a shorted capacitor of polar (Pca21) Hf0.5Zr0.5O2 (111) between Si-ended CoSi2(111) electrodes, 6 cation planes thick, ordered alloy, fluorite-type CoSi2 strained to fit the film, abrupt single-domain model, polarization counted from cubic fluorite, at the interface that the polarization points toward / r2SCAN+rVV10 (remark: not checked against measurements) / interfacial Hf–Si contact density (Hf in the film, Si in the electrode) 8.8 per nm² / shortest Hf(film)–Si(electrode) distance 3.06 Å / average contact length d_avg from hafnium in the film to silicon in the electrode 3.15 Å / interfacial Hf–Co contact density (Hf in the film, Co in the electrode) 4.4 per nm² / shortest Hf(film)–Co(electrode) distance 3.13 Å / average contact length d_avg from hafnium in the film to cobalt in the electrode 3.32 Å